Calculated properties

- thermal atomic layer deposition of NiAl on the Al-terminated NiAl(100) surface from Ni(CH2CHCH2)Cp, followed by Al(CH$_{3}$)$_{2}$Cl and then H$_{2}$, doses: 10 Pa for 2 s then 100 Pa for 10 s then 100 Pa for 10 s, with 5 s purges: a mean-field microkinetic model on RPBE//rev-vdW-DF2 (worse than guessing on published processes) (remark: this model missed its lab check; growth from the precursor alone may be false; the precursor already loosens a ligand as it lands; the model has no sink for the precursor's carbon, so any that stays limits growth; saturation is unsure, as dense layers rebuild the surface; no growth of NiAl; that may be false, as this functional puts deposition too far uphill) net number of Al atoms deposited per unit area per cycle at 100 °C 0.00 atoms/nm², net number of Ni atoms deposited per unit area per cycle at 100 °C 0.00 atoms/nm²
- RuH$_{2}$(PF$_{3}$)$_{4}$/Al(CH$_{3}$CH(CH$_{2}$)CH$_{3}$)3 thermal ALD process for RuAl on the Al-terminated RuAl(100) surface, doses: 10 Pa for 2 s then 100 Pa for 10 s, with 5 s purges: a mean-field microkinetic model on rev-vdW-DF2 (worse than guessing on published processes) (remark: this model missed its lab check; growth from the precursor alone may be false; the cycles deposit an excess of the co-reactant's metal, off the film's composition; the co-reactant alone keeps depositing its own metal; the outcome rests on a by-product's vapour pressure, which is very unsure) net number of Al atoms deposited per unit area per cycle at 300 °C 450000 atoms/nm², net number of Ru atoms deposited per unit area per cycle at 300 °C 1.2 atoms/nm²
- thermal ALD of Ni$_{2}$Al$_{3}$ on Al-terminated Ni$_{2}$Al$_{3}$(10-11) using Ni(CH$_{2}$CHCH$_{2}$)$_{2}$ and then Al(CH$_{3}$)$_{3}$, doses: 10 Pa for 2 s then 100 Pa for 10 s, with 5 s purges: a mean-field microkinetic model on r²SCAN+rVV10//rev-vdW-DF2 (worse than guessing on published processes) (remark: this model missed its lab check; growth from the precursor alone may be false; the precursor already loosens a ligand as it lands; the model has no sink for the precursor's carbon, so any that stays limits growth; saturation is unsure, as dense layers rebuild the surface; the cycles deposit an excess of the co-reactant's metal, with solid C favoured; the co-reactant alone keeps depositing its own metal) net number of Al atoms deposited per unit area per cycle at 400 °C 65 atoms/nm², net number of Ni atoms deposited per unit area per cycle at 400 °C 0.0073 atoms/nm²
- thermal ALD of CuAl on Al/Cu-terminated η2-CuAl(001) (axes b < c < a) from Cu(hfac)(vtms), then AlCl3, then H2, doses: 10 Pa for 2 s then 100 Pa for 10 s then 100 Pa for 10 s, with 5 s purges, hfac: hexafluoroacetylacetonate, vtms: vinyltrimethylsilane, SiC5H12: a mean-field microkinetic model on rev-vdW-DF2 (worse than guessing on published processes) (remark: this model missed its lab check; the precursor already loosens a ligand as it lands; the model has no sink for the precursor's carbon, so any that stays limits growth; saturation is unsure, as dense layers rebuild the surface; no growth of CuAl, with solid Al2O3 favoured; that may be false, as this functional puts deposition too far uphill) net number of Al atoms deposited per unit area per cycle at 100 °C 0.00 atoms/nm², net number of Cu atoms deposited per unit area per cycle at 100 °C 0.00 atoms/nm², net number of Al atoms deposited per unit area per cycle at 200 °C -0.016 atoms/nm², net number of Cu atoms deposited per unit area per cycle at 200 °C 0.00 atoms/nm²
- Al$_{3}$Sc thermal ALD with alternating ScI$_{3}$ and Al(C$_{2}$H$_{5}$)$_{3}$ pulses, ScI$_{3}$ first, on Al$_{3}$Sc(111) with mixed Al–Sc termination, doses: 10 Pa for 2 s then 100 Pa for 10 s, with 5 s purges: a mean-field microkinetic model on RPBE//rev-vdW-DF2 (worse than guessing on published processes) (remark: this model missed its lab check; no growth of Al3Sc; that may be false, as this functional puts deposition too far uphill) net number of Al atoms deposited per unit area per cycle at 200 °C 0.00 atoms/nm², net number of Sc atoms deposited per unit area per cycle at 200 °C 0.0076 atoms/nm², net number of Al atoms deposited per unit area per cycle at 400 °C 0.050 atoms/nm², net number of Sc atoms deposited per unit area per cycle at 400 °C 0.024 atoms/nm²
- thermal ALD of ZrAl3 on Al-terminated D023-ZrAl3(110) from ZrF4, then AlH3(N(CH3)3), doses: 10 Pa for 2 s then 100 Pa for 10 s, with 5 s purges: a mean-field microkinetic model on r²SCAN+rVV10//rev-vdW-DF2 (worse than guessing on published processes) (remark: this model missed its lab check; some by-products' volatility is assumed; the cycles deposit an excess of the co-reactant's metal, off the film's composition, with solid AlF3 favoured; the co-reactant alone keeps depositing its own metal) net number of Al atoms deposited per unit area per cycle at 300 °C 4e+06 atoms/nm², net number of Zr atoms deposited per unit area per cycle at 300 °C 0.45 atoms/nm²
- thermal ALD of IrAl on Al/Ir-terminated IrAl(110) using Ir(acac)3 followed by Al(C$_{2}$H$_{5}$)$_{3}$, doses: 10 Pa for 2 s then 100 Pa for 10 s, with 5 s purges, acac: acetylacetonate: a mean-field microkinetic model on rev-vdW-DF2 (worse than guessing on published processes) (remark: this model missed its lab check; the model has no sink for the precursor's carbon, so any that stays limits growth; no growth of IrAl, with solid Al2O3 favoured; that may be false, as this functional puts deposition too far uphill) net number of Al atoms deposited per unit area per cycle at 300 °C 0.0063 atoms/nm², net number of Ir atoms deposited per unit area per cycle at 300 °C 0.00 atoms/nm²
- AB-type thermal ALD process for Al$_{3}$Ti (A = TiCl$_{4}$, B = AlH$_{3}$(N(CH$_{3}$)$_{3}$)) on Al$_{3}$Ti(110) with Al termination, doses: 10 Pa for 2 s then 100 Pa for 10 s, with 5 s purges: a mean-field microkinetic model on r²SCAN+rVV10//rev-vdW-DF2 (worse than guessing on published processes) (remark: this model missed its lab check; some by-products' volatility is assumed; saturation is unsure, as dense layers rebuild the surface; the cycles deposit an excess of the co-reactant's metal; the co-reactant alone keeps depositing its own metal) net number of Al atoms deposited per unit area per cycle at 100 °C 22000 atoms/nm², net number of Ti atoms deposited per unit area per cycle at 100 °C 0.0062 atoms/nm²